Q: What does r²SCAN give for Ba₂Zn₃ (P-3m1, No. 164)?
A: The atomic volume is 32.7 Å³/atom.

Task: estimate the GGA-PBEsol result for CaZrIr₂ (P4/mmm, No. 123) (biaxial ε∥ = -1.5%, (001) plane).
Answer: lowest optical-branch frequency at the BZ center (negative for an imaginary mode) 88.74 cm⁻¹